We ran HSE06 + SOC on holes in dicopper sulfide (space group P43212) and found that its maximum PF/τ at 300 K is 22 ×10¹⁰ W/(m K² s), its maximum PF/τ at 600 K is 43 ×10¹⁰ W/(m K² s) and its maximum PF/τ at 900 K is 58 ×10¹⁰ W/(m K² s).
When holes in Bi6GeTe10 (space group R-3m) is calculated with r2SCAN + SOC (remark: The undoped crystal's own electrons and holes change the coefficient by 10 μV/K or more up to 10¹⁹ per cm³ at 300 K, up to 10²⁰ at 600 K and up to 10²⁰ at 900 K, and the second set's often at heavier doping and lower temperature too. Those values, of which some even have their sign reversed, hang on the gap, and on giving electrons and holes the same relaxation time. r2SCAN usually makes a gap too narrow. HSE06 gives these bands a gap of 0.02 eV), the maximum PF/τ at 300 K is 13 ×10¹⁰ W/(m K² s).